Relaxed structures from a DFT study of an O vacancy near the interface of amorphous HfO2 on amorphous In2O3

They can include metastable forms and reference structures, such as a clean host or a free molecule. Learned potentials proposed many of the starting structures, and made any amorphous part.

A periodic cell (Hf40In52O157, charge +1, net moment 1 μB), relaxed in HSE06:
249
Lattice="11 0 0 0 11 0 0 0 26.2338" pbc="T T T"
O 10.882 9.514 0.045
Hf 7.706 8.157 0.235
Hf 5.494 5.561 0.318
O 9.498 7.195 0.306
O 5.792 9.5 0.276
O 10.958 4.576 0.459
O 3.81 6.521 0.549
In 9.818 0.246 0.61
O 1.06 0.864 0.565
O 7.726 0.875 0.733
In 1.738 5.735 0.69
O 2.7 3.714 0.986
O 2.764 9.722 1.108
In 5.718 0.389 1.381
In 0.77 2.904 1.396
In 4.275 8.351 1.428
O 3.776 1.326 1.588
O 6.469 7.213 1.653
O 8.643 9.374 1.687
O 9.919 1.976 1.867
In 10.684 8.383 1.945
In 7.955 2.851 2.021
O 5.533 4.671 2.088
O 1.449 7.304 2.151
In 2.126 0.184 2.441
O 6.106 2.074 2.607
In 4.181 3.122 2.68
O 1.037 4.812 2.906
O 8.243 4.676 3.097
O 0.214 10.213 3.134
O 5.641 10.223 3.199
O 1.377 1.987 3.287
In 7.453 9.191 3.327
In 6.524 5.934 3.42
O 4.186 7.6 3.4
In 10.157 5.332 3.582
O 9.878 7.402 3.669
In 2.345 6.505 3.837
In 10.313 1.419 3.88
O 8.28 1.954 4.044
O 3.479 4.557 4.179
O 2.734 10.588 4.448
In 6.356 0.975 4.505
O 7.072 7.596 4.499
O 4.366 2.068 4.602
O 10.426 3.432 4.692
In 1.564 3.648 4.669
In 4.257 9.089 4.873
O 7.879 10.414 4.931
In 0.883 9.694 5.111
In 8.329 3.585 5.42
O 6.419 5.035 5.386
O 2.247 8.088 5.361
O 1.267 5.619 5.608
In 8.876 7.484 5.577
O 10.693 0.485 5.685
O 9.255 5.479 5.732
In 4.801 3.768 5.778
In 3.251 0.94 6.046
O 6.733 2.413 6.139
O 5.154 10.751 6.094
O 10.3 8.854 6.338
O 1.823 2.598 6.452
In 8.985 10.572 6.615
O 4.665 7.959 6.658
In 2.652 6.75 7.027
In 10.774 4.949 7.072
In 6.031 6.332 7.096
O 4.2 5.243 7.219
O 7.603 7.822 7.224
O 4.261 2.38 7.39
O 9.698 3.068 7.403
O 1.949 10.894 7.375
In 0.36 1.484 7.517
In 6.022 1.317 7.714
In 5.788 9.29 7.896
O 7.438 10.738 8.063
O 1.62 5.032 8.152
O 10.167 6.599 8.367
In 0.005 8.785 8.361
O 10.194 10.893 8.367
In 2.925 3.502 8.491
O 7.308 5.126 8.567
O 1.73 7.745 8.636
O 4.723 10.909 8.845
In 8.202 7.065 9.145
O 5.947 7.618 9.176
O 1.526 2.014 9.33
In 8.729 3.385 9.287
In 2.627 0.058 9.422
O 6.653 2.328 9.458
In 0.797 5.982 9.775
O 9.461 8.807 9.792
O 10.502 4.261 9.88
In 8.617 10.738 10.006
O 4.063 4.021 10.135
In 6.046 4.391 10.083
In 5.578 0.779 10.639
O 9.317 1.685 10.576
O 6.637 9.976 10.81
In 0.411 2.789 11.052
O 3.608 0.852 11.183
O 7.841 4.159 11.206
In 5.622 7.874 11.222
O 7.902 7.173 11.25
O 0.366 7.116 11.412
O 3.486 7.28 11.414
O 1.66 4.71 11.458
O 5.728 5.753 11.695
In 3.674 5.228 11.901
In 9.606 8.206 11.866
O 8.864 10.185 12.229
In 8.27 2.487 12.347
O 6.56 1.269 12.378
In 1.923 8.041 12.503
In 7.678 5.672 12.736
O 1.186 1.803 12.781
O 10.195 3.569 12.755
In 3.261 1.942 12.88
In 0.201 5.36 12.889
In 6.909 10.347 13.09
O 4.334 3.641 13.159
O 5.797 8.625 13.195
O 0.137 9.006 13.249
O 9.551 6.646 13.438
O 3.164 9.103 13.695
In 10.071 10.683 13.848
O 9.245 1.562 13.972
O 7.188 3.507 14.053
O 4.109 6.058 14.248
O 1.19 6.721 14.216
O 1.296 4.197 14.395
Hf 0.143 2.594 14.543
O 3.728 0.916 14.595
O 6.844 6.005 14.586
Hf 5.396 4.352 14.79
Hf 4.561 8.079 14.836
In 2.24 10.436 14.948
Hf 10.538 7.779 15.039
O 9.012 9.179 14.969
O 6.954 0.294 15.093
O 0.5 0.511 15.107
Hf 2.464 5.512 15.496
Hf 7.929 2.251 15.55
O 9.645 3.599 15.592
O 1.082 8.809 15.787
O 3.58 3.89 15.904
O 6.209 8.383 15.906
Hf 4.952 0.635 16.224
O 5.901 2.621 16.188
O 9.407 6.458 16.25
O 3.872 9.752 16.171
O 3.296 7.229 16.334
Hf 7.268 6.837 16.434
O 9.149 0.935 16.532
O 0.924 2.421 16.543
Hf 8.173 10.145 16.636
O 5.75 5.39 16.671
Hf 9.425 4.656 17.271
O 1.69 5.099 17.321
O 10.185 9.827 17.305
O 8.007 3.225 17.443
Hf 2.279 8.562 17.435
Hf 0.078 0.738 17.464
O 6.273 10.707 17.463
O 3.699 1.241 17.623
Hf 2.541 3.139 17.625
O 8.039 8.364 17.726
O 1.679 10.491 17.813
Hf 6.243 4.028 17.989
O 7.703 5.624 18.213
O 0.652 7.521 18.151
O 4.388 3.517 18.526
O 10.616 4.429 18.786
Hf 9.994 8.634 18.924
O 8.351 10.457 18.893
O 1.494 1.69 18.953
O 10.075 1.562 19.068
O 3.199 9.071 19.234
Hf 6.51 9.714 19.174
Hf 2.94 0.191 19.385
Hf 1.186 5.84 19.361
O 5.856 7.849 19.374
O 2.124 3.919 19.604
O 3.108 6.322 19.55
O 4.973 10.803 19.906
O 9.025 7.213 19.962
Hf 0.242 2.936 20.145
O 6.144 4.491 20.058
Hf 7.151 6.415 20.231
O 10.48 9.954 20.329
Hf 8.92 0.624 20.467
Hf 4.092 3.685 20.504
Hf 4.01 7.671 20.538
O 7.202 1.823 20.641
O 0.454 7.485 20.627
O 3.657 1.735 20.797
O 7.131 10.244 21.114
O 0.289 4.939 21.163
O 1.939 10.754 21.212
O 8.425 5.148 21.316
O 9.597 2.491 21.361
O 5.476 6.67 21.516
Hf 5.632 0.805 21.58
Hf 0.849 9.116 21.784
Hf 7.439 3.515 21.863
Hf 9.887 6.555 21.866
O 1.1 2.49 21.995
O 3.203 4.733 21.952
O 7.793 7.596 22.044
O 5.37 2.884 22.147
O 2.764 8.064 22.061
O 9.289 0.141 22.412
O 10.002 8.534 22.677
O 4.252 10.939 22.737
Hf 2.484 1.087 22.814
Hf 8.032 9.567 22.914
Hf 1.323 4.467 23.002
O 6.449 4.808 23.208
O 0.665 6.479 23.175
Hf 10.238 1.792 23.292
Hf 6.459 6.825 23.404
O 6.764 0.345 23.534
O 8.22 2.793 23.527
Hf 4.423 4.418 23.611
O 6.15 8.855 23.666
O 0.823 0.585 23.797
O 3.01 2.834 23.81
O 9.248 6.272 23.943
O 1.139 9.024 23.868
O 10.779 3.656 24.011
O 4.551 6.455 24.004
Hf 2.594 7.309 24.048
O 2.508 5.23 24.462
Hf 5.011 10.32 24.557
Hf 10.454 7.876 24.727
O 8.571 9.028 24.828
O 3.141 0.471 24.87
O 3.492 8.946 24.923
O 9.369 1.129 25.02
Hf 7.44 1.776 25.108
In 9.425 4.712 25.322
O 6.866 6.583 25.436
O 4.972 3.927 25.513
O 5.484 1.158 25.588
O 1.233 7.302 25.625
Hf 1.774 10.145 25.556
In 3.559 2.283 25.874
O 7.886 3.575 26.192

A periodic cell (Hf40In52O157, charge +1, net moment 1 μB), relaxed in HSE06:
249
Lattice="11 0 0 0 11 0 0 0 26.2338" pbc="T T T"
O 10.884 9.511 0.033
Hf 7.711 8.144 0.226
Hf 5.508 5.554 0.322
O 9.51 7.184 0.295
O 5.802 9.488 0.278
O 10.974 4.574 0.455
In 9.838 0.247 0.618
O 1.067 0.867 0.568
O 3.823 6.511 0.55
O 7.742 0.869 0.74
In 1.76 5.723 0.656
O 2.712 3.704 0.994
O 2.761 9.722 1.106
In 5.733 0.383 1.381
In 0.779 2.907 1.407
In 4.268 8.346 1.417
O 3.792 1.318 1.595
O 6.475 7.191 1.641
O 8.643 9.351 1.685
O 9.926 1.976 1.885
In 10.691 8.352 1.911
In 7.961 2.848 2.027
O 5.546 4.656 2.094
O 1.46 7.281 2.133
In 2.131 0.185 2.439
O 6.119 2.061 2.623
In 4.193 3.111 2.693
O 1.044 4.798 2.926
O 8.26 4.681 3.083
O 0.21 10.204 3.091
O 5.632 10.229 3.214
O 1.386 1.983 3.295
In 7.446 9.204 3.321
In 6.538 5.921 3.421
O 4.176 7.608 3.394
In 10.167 5.324 3.596
O 9.934 7.404 3.685
In 2.346 6.49 3.83
In 10.321 1.437 3.901
O 8.285 1.97 4.077
O 3.494 4.545 4.189
In 6.356 0.98 4.532
O 7.091 7.593 4.473
O 2.704 10.598 4.489
O 4.375 2.055 4.634
O 10.439 3.431 4.721
In 1.577 3.64 4.686
In 4.234 9.092 4.869
O 7.876 10.422 4.933
In 0.84 9.649 5.036
O 2.226 8.083 5.35
O 6.43 5.04 5.405
In 8.34 3.586 5.464
O 1.292 5.61 5.629
In 8.881 7.483 5.564
O 10.73 0.478 5.692
O 9.27 5.481 5.738
In 4.811 3.769 5.797
In 3.246 0.932 6.097
O 5.136 10.73 6.128
O 6.734 2.413 6.177
O 10.295 8.87 6.325
O 1.828 2.591 6.47
O 4.647 7.957 6.647
In 8.993 10.598 6.611
In 2.658 6.766 7.039
In 10.789 4.968 7.093
In 6.03 6.35 7.125
O 4.203 5.244 7.235
O 7.618 7.834 7.197
O 4.257 2.392 7.428
O 9.704 3.093 7.436
O 1.985 10.942 7.536
In 0.372 1.508 7.557
In 6.029 1.364 7.789
In 5.781 9.332 7.86
O 7.449 10.776 8.057
O 1.624 5.071 8.188
In 0.003 8.789 8.334
O 10.185 6.624 8.36
O 10.202 10.921 8.367
In 2.951 3.561 8.525
O 7.309 5.142 8.611
O 1.74 7.789 8.646
O 4.751 10.939 8.912
In 8.22 7.107 9.132
O 5.966 7.649 9.113
In 8.714 3.449 9.322
O 1.533 2.077 9.386
In 2.681 0.181 9.506
O 6.636 2.364 9.532
In 0.798 6.022 9.819
O 9.492 8.825 9.771
O 10.487 4.337 9.902
In 8.659 10.781 9.998
In 6.027 4.432 10.148
O 4.034 4.113 10.184
O 9.332 1.772 10.585
In 5.623 0.774 10.735
O 6.686 9.975 10.806
In 0.381 2.885 11.092
O 3.637 0.911 11.248
O 7.91 7.249 11.221
In 5.667 7.955 11.163
O 7.825 4.217 11.273
O 3.548 7.398 11.266
O 0.447 7.223 11.444
O 1.646 4.815 11.528
O 5.721 5.845 11.698
In 9.641 8.249 11.888
In 3.662 5.37 11.97
In 2.009 8.555 11.957
O 8.984 10.268 12.107
O 6.676 1.214 12.424
In 8.282 2.551 12.398
O 1.131 1.757 12.746
In 7.662 5.793 12.743
O 10.223 3.672 12.816
In 3.193 2.063 12.911
In 0.223 5.503 13.013
O 4.398 3.67 13.12
In 7.069 10.285 13.143
O 5.804 8.66 13.158
O 0.221 9.052 13.29
O 9.5 6.742 13.424
O 3.132 9.065 13.591
In 10.167 10.772 13.742
O 9.272 1.599 13.996
O 7.19 3.456 14.144
O 4.001 6.077 14.174
O 1.468 4.119 14.3
Hf 0.17 2.658 14.539
O 3.71 0.962 14.572
O 6.727 5.985 14.574
O 0.838 6.544 14.738
Hf 4.536 8.09 14.748
O 8.822 9.318 14.675
Hf 5.389 4.305 14.805
In 2.257 10.444 14.828
O 6.916 0.324 15.109
O 0.529 0.564 15.12
Hf 10.477 7.981 15.209
Hf 2.443 5.528 15.54
Hf 7.952 2.21 15.603
O 9.684 3.603 15.64
O 6.232 8.42 15.795
O 1.196 8.898 15.755
O 3.589 3.864 15.92
O 3.875 9.759 16.095
Hf 4.939 0.622 16.206
O 5.909 2.596 16.245
O 9.236 6.503 16.272
O 3.354 7.223 16.336
O 9.165 0.793 16.547
Hf 7.163 6.812 16.452
Hf 8.07 10.047 16.507
O 0.928 2.457 16.572
O 5.712 5.34 16.698
O 10.014 9.29 16.919
Hf 9.403 4.702 17.282
Hf 0.114 0.812 17.41
O 1.76 5.075 17.382
Hf 2.288 8.559 17.403
O 8.039 3.21 17.467
O 6.271 10.723 17.472
O 3.657 1.171 17.614
Hf 2.58 3.141 17.647
O 7.792 8.353 17.769
O 1.502 10.434 17.913
Hf 6.25 3.979 18.007
O 0.678 7.495 18.12
O 7.656 5.597 18.243
O 4.412 3.433 18.558
O 10.624 4.449 18.776
O 8.493 10.364 18.812
O 1.507 1.703 18.942
Hf 9.944 8.611 18.855
O 10.09 1.566 19.032
Hf 6.575 9.674 19.133
O 3.188 9.07 19.21
Hf 2.931 0.171 19.39
Hf 1.216 5.837 19.364
O 5.832 7.851 19.412
O 2.145 3.909 19.637
O 3.138 6.311 19.574
O 9.037 7.198 19.915
O 4.983 10.743 19.908
Hf 0.251 2.939 20.137
O 6.137 4.467 20.081
Hf 7.14 6.398 20.23
O 10.501 9.912 20.272
Hf 8.961 0.586 20.431
Hf 4.102 3.661 20.529
Hf 4.021 7.686 20.536
O 7.225 1.793 20.611
O 0.474 7.443 20.627
O 3.667 1.7 20.798
O 7.205 10.232 21.056
O 0.291 4.913 21.173
O 1.934 10.746 21.22
O 9.614 2.458 21.341
O 8.43 5.129 21.297
Hf 5.648 0.77 21.546
O 5.471 6.651 21.526
Hf 7.446 3.488 21.844
Hf 9.901 6.529 21.849
Hf 0.849 9.094 21.755
O 1.108 2.471 21.996
O 3.212 4.715 21.976
O 7.803 7.573 22.02
O 5.385 2.845 22.143
O 2.768 8.064 22.064
O 9.332 0.11 22.38
O 10.011 8.51 22.654
O 4.27 10.928 22.733
Hf 2.5 1.073 22.815
Hf 8.05 9.55 22.893
Hf 1.332 4.449 23.01
O 6.457 4.784 23.2
O 0.669 6.46 23.181
Hf 10.252 1.77 23.28
Hf 6.471 6.806 23.393
O 6.79 0.313 23.512
O 8.232 2.765 23.509
Hf 4.435 4.405 23.624
O 6.16 8.837 23.643
O 0.843 0.582 23.818
O 3.018 2.823 23.819
O 9.253 6.253 23.928
O 1.138 9.018 23.852
O 10.785 3.633 24.013
O 4.563 6.439 24.016
Hf 2.604 7.303 24.038
O 2.51 5.222 24.48
Hf 5.027 10.306 24.545
Hf 10.463 7.862 24.707
O 8.577 9.002 24.808
O 3.162 0.458 24.872
O 3.499 8.937 24.918
O 9.379 1.098 25.009
Hf 7.46 1.758 25.098
In 9.438 4.701 25.317
O 6.88 6.565 25.428
O 4.984 3.913 25.524
Hf 1.775 10.14 25.539
O 5.507 1.139 25.58
O 1.244 7.311 25.618
In 3.569 2.27 25.879
O 7.907 3.553 26.185

A periodic cell (Hf40In52O157), relaxed in HSE06:
249
Lattice="11 0 0 0 11 0 0 0 26.2338" pbc="T T T"
O 10.879 9.504 0.041
Hf 7.714 8.131 0.232
Hf 5.531 5.538 0.342
O 9.51 7.165 0.284
O 5.795 9.477 0.286
O 10.989 4.562 0.457
O 3.844 6.494 0.547
In 9.839 0.245 0.617
O 1.065 0.86 0.575
In 1.778 5.711 0.638
O 7.744 0.86 0.741
O 2.72 3.693 0.999
O 2.759 9.717 1.105
In 5.737 0.37 1.395
In 0.785 2.903 1.431
In 4.258 8.334 1.418
O 3.797 1.309 1.609
O 6.491 7.165 1.639
O 8.649 9.329 1.694
O 9.927 1.961 1.899
In 10.713 8.341 1.922
In 7.966 2.848 2.04
O 5.562 4.636 2.11
O 1.485 7.26 2.122
In 2.135 0.174 2.453
O 6.128 2.044 2.632
In 4.203 3.098 2.717
O 1.064 4.777 2.937
O 8.306 4.716 2.975
O 0.236 10.176 3.106
O 5.644 10.222 3.229
O 1.389 1.968 3.304
In 7.457 9.201 3.338
In 6.593 5.896 3.422
O 4.183 7.615 3.392
In 10.184 5.292 3.605
O 9.982 7.378 3.69
In 2.36 6.479 3.836
In 10.314 1.428 3.919
O 8.284 2.01 4.099
O 3.507 4.543 4.197
O 7.14 7.571 4.473
O 2.726 10.602 4.501
In 6.365 0.989 4.559
O 4.384 2.063 4.659
O 10.458 3.411 4.724
In 1.596 3.624 4.706
In 4.252 9.098 4.875
O 7.908 10.443 4.92
In 0.875 9.655 5.067
O 6.488 5.011 5.398
O 2.255 8.068 5.356
In 8.384 3.552 5.566
O 1.318 5.592 5.648
In 8.943 7.46 5.562
O 10.723 0.464 5.699
O 9.317 5.457 5.746
In 4.833 3.778 5.821
In 3.261 0.922 6.146
O 5.156 10.758 6.136
O 6.746 2.397 6.218
O 10.336 8.86 6.336
O 1.827 2.571 6.486
O 4.699 7.989 6.643
In 8.993 10.558 6.628
In 2.698 6.734 7.044
In 10.835 4.955 7.132
In 6.089 6.374 7.103
O 4.271 5.288 7.206
O 7.693 7.824 7.184
O 4.263 2.418 7.446
O 9.707 3.09 7.434
O 1.99 10.917 7.547
In 0.398 1.462 7.575
In 6.013 1.349 7.817
In 5.768 9.342 7.909
O 7.45 10.762 8.067
O 1.677 5.039 8.218
In 0.057 8.798 8.348
O 10.238 6.621 8.371
O 10.197 10.909 8.37
In 2.929 3.469 8.616
O 7.357 5.132 8.606
O 1.784 7.765 8.631
O 4.726 10.923 8.928
In 8.273 7.102 9.131
O 6.04 7.628 9.092
In 8.731 3.446 9.327
O 1.506 2.02 9.414
O 6.649 2.362 9.542
In 2.604 0.013 9.642
In 0.842 6.028 9.844
O 9.534 8.821 9.77
O 10.519 4.335 9.883
In 8.664 10.765 10.01
In 6.052 4.439 10.138
O 4.057 4.175 10.172
O 9.345 1.768 10.584
In 5.619 0.775 10.746
O 6.688 9.967 10.789
In 0.368 2.87 11.099
O 3.67 1.114 11.186
O 7.967 7.256 11.226
O 3.672 7.366 11.162
In 5.749 7.928 11.152
O 7.858 4.205 11.259
O 0.586 7.321 11.439
O 1.669 4.824 11.535
In 2.22 8.771 11.491
O 5.787 5.824 11.722
In 9.732 8.254 11.886
In 3.695 5.409 11.962
O 8.991 10.263 12.103
O 6.704 1.18 12.429
In 8.283 2.539 12.388
In 7.716 5.773 12.743
O 1.127 1.765 12.757
O 10.235 3.694 12.817
In 3.185 2.112 12.905
In 0.283 5.532 13.019
O 4.403 3.704 13.126
O 5.769 8.672 13.145
In 7.077 10.253 13.156
O 9.537 6.71 13.395
O 0.073 9.024 13.446
O 3.042 9.012 13.448
In 10.078 10.764 13.811
O 9.257 1.621 14.003
O 7.181 3.453 14.127
O 3.987 6.093 14.168
O 1.483 4.121 14.294
O 3.66 0.949 14.535
Hf 0.165 2.67 14.529
O 6.755 5.967 14.573
Hf 4.456 8.116 14.686
O 8.666 9.326 14.686
In 2.187 10.4 14.675
Hf 5.392 4.317 14.796
O 0.788 6.504 14.835
O 6.866 0.359 15.127
O 0.511 0.572 15.121
Hf 10.467 7.99 15.194
Hf 7.925 2.227 15.601
O 9.673 3.615 15.644
Hf 2.441 5.532 15.553
O 6.134 8.401 15.789
O 1.179 8.916 15.762
O 3.575 3.859 15.925
O 3.806 9.774 16.017
Hf 4.884 0.618 16.166
O 5.884 2.618 16.235
O 9.184 6.514 16.276
O 3.328 7.236 16.326
Hf 7.109 6.831 16.434
O 9.137 0.804 16.539
Hf 8.016 10.073 16.509
O 0.914 2.469 16.57
O 5.672 5.354 16.694
O 9.982 9.322 16.894
Hf 9.376 4.726 17.268
Hf 0.1 0.815 17.389
O 1.765 5.082 17.399
Hf 2.269 8.582 17.381
O 8.011 3.23 17.463
O 6.198 10.706 17.466
O 3.632 1.165 17.608
Hf 2.566 3.144 17.642
O 7.762 8.374 17.759
O 1.46 10.435 17.948
Hf 6.22 3.991 17.996
O 0.657 7.514 18.125
O 7.615 5.611 18.244
O 4.393 3.424 18.567
O 10.605 4.464 18.768
Hf 9.908 8.624 18.821
O 8.452 10.386 18.806
O 1.492 1.714 18.941
O 10.076 1.565 19.025
Hf 6.543 9.685 19.131
O 3.189 9.08 19.194
Hf 2.909 0.18 19.386
Hf 1.198 5.846 19.36
O 5.817 7.857 19.41
O 2.126 3.916 19.646
O 3.124 6.311 19.585
O 9.025 7.205 19.903
O 4.961 10.754 19.922
Hf 0.232 2.948 20.127
O 6.115 4.469 20.084
Hf 7.126 6.401 20.217
O 10.465 9.903 20.264
Hf 8.946 0.589 20.426
Hf 4.08 3.666 20.532
Hf 4.005 7.697 20.527
O 7.208 1.796 20.616
O 0.469 7.438 20.642
O 3.643 1.707 20.81
O 7.186 10.236 21.062
O 0.269 4.916 21.177
O 1.91 10.752 21.218
O 9.598 2.462 21.336
O 8.413 5.135 21.292
O 5.459 6.661 21.517
Hf 5.634 0.775 21.553
Hf 0.828 9.099 21.748
Hf 7.428 3.494 21.841
Hf 9.887 6.533 21.843
O 1.089 2.477 21.997
O 3.193 4.718 21.985
O 7.793 7.578 22.02
O 5.368 2.849 22.149
O 2.756 8.079 22.058
O 9.322 0.113 22.379
O 9.999 8.512 22.654
O 4.256 10.932 22.742
Hf 2.485 1.079 22.815
Hf 8.04 9.552 22.893
Hf 1.315 4.452 23.011
O 6.441 4.789 23.198
O 0.663 6.464 23.183
Hf 10.239 1.778 23.275
Hf 6.45 6.811 23.384
O 6.779 0.313 23.521
O 8.213 2.757 23.501
Hf 4.421 4.407 23.63
O 6.149 8.841 23.643
O 0.831 0.59 23.821
O 3.007 2.822 23.826
O 1.126 9.024 23.849
O 9.253 6.251 23.925
O 10.767 3.64 24.014
O 4.54 6.446 23.991
Hf 2.592 7.308 24.027
O 2.495 5.223 24.49
Hf 5.02 10.307 24.552
Hf 10.459 7.86 24.703
O 8.57 8.999 24.81
O 3.154 0.459 24.88
O 3.49 8.937 24.915
O 9.374 1.103 25.01
Hf 7.456 1.759 25.103
In 9.439 4.717 25.339
O 6.868 6.567 25.419
O 4.983 3.911 25.525
Hf 1.769 10.137 25.543
O 5.503 1.135 25.593
O 1.244 7.316 25.617
In 3.57 2.264 25.889
O 7.902 3.554 26.183
